GaSb, vacancy–Si defect pair (VSb–SiSb), lowest-energy configuration for each charge state; HSE06 (remark: not checked against measurements); (+2/0) charge transition level above the VBM at +1.5% hydrostatic volume change: 0.191 eV; ε(+2/0) − E_VBM at +2% (001) biaxial strain, lowest-energy orientation: 0.076 eV; thermodynamic transition level (+2/0) relative to the valence band maximum, uniaxial stress along [110] giving +1% strain, energetically preferred orientation: 0.081 eV